With PBEsol on HSE06 geometries, we obtain for Ir_i in alpha-alumina (charge -2, spin 1/2, about C1 symmetry, nucleus: Al with 4 O at 1.78 to 1.92 Å and 1 Ir at 2.21 Å, 2.21 Å from the atom with the most spin) (remark: a lower, rearranged state exists) a ²⁷Al C_Q of -18.2 MHz and a net unpaired spin inside the atomic Voronoi polyhedron of 0.000 electrons.

Calculations on the (Mg_Al + Mg_Al) complex in w-aluminum nitride (charge -1, spin 1/2, about Cs symmetry, nucleus: Al with 4 N at 1.85 to 1.90 Å, 2.95 Å from the atom with the most spin) with r²SCAN on HSE06 geometries yield a ²⁷Al C_Q of -3.84 MHz and a net unpaired spin inside the atomic Voronoi polyhedron of -0.005 electrons.